DFT results

DFT-PBEsol run on clean (-111) surface of HfO2 in the monoclinic phase, band of the antisymmetric Hf-O stretch of O bonded to four Hf (mixed with the antisymmetric Hf-O stretch of O bonded to three Hf; one mode per cell) at the reacting site after the step HfCl4 → HfCl3* + Cl*, 1.3 nm² cell (remark: not checked against measurements; the product may have lower forms; less sure, as it couples to atoms that were held; rough, from few k-points) finished: IR intensity per cell summed over both in-plane directions = 430 km/mol
rev-vdW-DF2 run on bare ZrN(100) surface, ordered monolayer of the thiol C10H5F17S (R-SH → RS* + ½ H2, R = 1H,1H,2H,2H-perfluorodecyl), 3.18 molecules per nm², 2 per cell (remark: not checked against measurements) finished: reaction energy per molecule relative to the uncoated surface and gas-phase molecules (negative = favorable) = -2.45 eV, area-normalized reaction energy with respect to the uncoated substrate and the vapor (negative values favorable) = -7.8 eV/nm², bare-substrate work function = 2.74 eV
DFT-HSE06 run on all-amorphous Al2O3-on-InGaZnO4 stack, In atom (bonded to 4 O at 2.08 to 2.29 Å and 1 In at 3.00 Å; 2.0 Å from the defect's centre; 6.0 Å into the amorphous InGaZnO4 from the other interface) at an O vacancy (charge 0; 6.4 Å into the amorphous InGaZnO4 from the interface) in a stack (remark: one small model of the interface) finished: ground-state intrinsic atomic orbital (IAO) charge on the indium atom = 0.74 e
DFT-r2SCAN run on wurtzite BeO (P63mc), F on O's site next to interstitial H, charge 0, Cs symmetry, local vibrational mode: the 3rd highest of 3, a bend or wag of H across its bonds to Be and Be finished: harmonic frequency ω = 1264 cm^-1
r²SCAN+rVV10 run on amorphous SiO2 surface bearing 4.1 OH groups per nm², reaction O-H* + O-Co(iPr-amd)* → (O)2Co* + HiPr-amd (later ligand exchange; following O-H* + Co(iPr-amd)2 → O-Co(iPr-amd)* + HiPr-amd; the grafted Co is bonded to one O of the surface; iPr-amd = N,N'-diisopropylacetamidinato), 1.45 nm² cell (remark: not checked against measurements; its electronic state is in doubt; may be largely strain; one patch of a glass that a learned potential made; the initial surface has a lower form; the reference surface isn't in its lowest form) finished: ΔE to the non-interacting products (reaction energy) = 1.36 eV, surface reaction energy excluding product desorption = -0.95 eV
r²SCAN+rVV10 with PBEsol's Born charges and ε∞ run on perovskite BaTiO3 with 1 Ca for Ti and 1 O vacancy in 8 formula units, lowest arrangement found, stress-free, space group P1, pseudocubic axes a ≤ b ≤ c, single domain at 0 K and fixed strain (remark: this method missed its lab check; functionals give different space groups; the cell is polar, so this may be a frozen ferroelectric's response) finished: static dielectric constant εs (largest principal component) = 185
DD-RSH-CAM run on rhombohedral BaTiO3, Ti-site Fe (Fe_Ti) (remark: less sure for a partly filled d or f shell; the carriers may be the host's own; a charge may not be stable; this method missed its lab check) finished: (+4/+1) defect level above the top of the valence band = 0.97 eV, (+4/+1) defect level below the bottom of the conduction band = 4.22 eV
optB88-vdW//rev-vdW-DF2 run on H-transfer step from adsorbed CHC to the Ir(100) surface, CHC* → C2* + H* (remark: not checked against measurements) finished: reaction energy relative to isolated adsorbed species, without coadsorbate interactions = 0.73 eV
r²SCAN ΔSCF run on amorphous SiO2 film with TiN(001) top and bottom electrodes and 1.7 × 10¹⁴ cm⁻² of extra oxygen, Si atom (bonded to 2 O at 1.63 to 1.70 Å and 2 N at 1.64 to 1.76 Å; bonded to the added N; 2.1 Å into the amorphous SiO2 from the electrode's outer plane) at N on O's site (1.9 Å into the amorphous SiO2 from the electrode's outer plane) in a stack (remark: atoms' shifts narrowly missed their lab check; one small model of the interface; the frozen core made Si's shifts 12% too large in test molecules) finished: EB(Si 2p, with defect) − EB(Si 2p, same atom without defect) = -1.01 eV
HISS run on interstitial H in amorphous Sn-Zn oxide (Sn:Zn = 1:1) (remark: a learned potential made the glass; not checked against measurements; some of its traps are shallow in r2SCAN, and may ionise in a larger cell) finished: inter-sample standard deviation of the +1/-1 thermodynamic charge transition level, between the lowest-energy sites of each charge state = 0.25 eV
LAK on r²SCAN geometries run on amorphous In-Ga-Zn oxide (In:Ga:Zn = 1:3:6), O atom (bonded to 1 In, 1 Ga and 2 Zn; 3.57 Å from the defect) at an O vacancy (charge 0; the missing O was bonded to 4 Zn; nearest metals Zn at 1.6 Å, Zn at 1.8 Å, Zn at 1.9 Å, Zn at 2.6 Å and Ga at 3.5 Å) (remark: such values missed their lab check; a learned potential made the glass) finished: electric quadrupole coupling constant C_Q of the O-17 nucleus = -3.47 MHz
rev-vdW-DF2 run on CH3CH(CH2)CH3 adsorbed on Al-terminated θ-CuAl2(001) precovered with 2.7 (Cp) per nm², 1.83 nm² cell (remark: this method missed its lab check on clean surfaces; the layer rearranges into a higher form than its reference, and a lower one may exist) finished: ΔEf [CH4(g)/H2(g) reference] = 2.86 eV
DFT-r2SCAN run on amorphous In-Ga-Zn-O (In:Ga:Zn = 4:2:3), O atom (of those within 4 Å) whose 1s level changes most at an O vacancy (charge 0) (remark: such values missed their lab check; a learned potential made the glass; some sites may ionize in a larger cell; some sites include a lasting rearrangement of the glass) finished: mean abs(C_Q) of ¹⁷O over 4 sites coordinated by 1 In, 1 Ga and 1 Zn = 4.19 MHz
PBEsol on HSE06 geometries run on hexagonal La2O3, Si–N defect pair (Si_La–N_O), charge -1, spin 1/2, on the O site with 4 La at a mean 2.39 Å, about C1 symmetry, nucleus: La with 7 O at 2.32 to 2.74 Å, 6.71 Å from the atom with the most spin (remark: this charge is never the stable one; the cell is far too small for this state) finished: site spin magnetisation (Voronoi-cell integration) = 0.008 electrons
DFT-r2SCAN run on wurtzite GaN (P63mc), In on Ga's site next to Li on Ga's site, charge -2, Cs symmetry, local vibrational mode: the 8th highest of 9, in a phonon gap finished: mode kinetic energy fraction on the defect Li = 0.30, fractional contribution to the kinetic energy of the mode from one nitrogen atom located 1.99 Å from the defect lithium = 0.24, fractional contribution to the kinetic energy of the mode from one nitrogen atom located 2.03 Å from the defect lithium = 0.14, mode KE fraction on one nearby In = 0.03, angle between the c axis and the displacement of the defect Li atom = 88 deg
RPBE//r²SCAN+rVV10 run on (0001)-oriented α-Al2O3 with a hydroxylated surface, 15.3 bridge-bonded OH per nm², reaction O-H* + SiMe3(OMe) → O-SiMe3* + MeOH (first ligand exchange), 1.37 nm² cell (remark: r2SCAN+rVV10 missed its lab check on barriers; the path ends above the lowest product, and the step's own rise may be far lower) finished: max(Ej − Ei) over all states i and later states j of the reaction path, including the desorbed state = 2.23 eV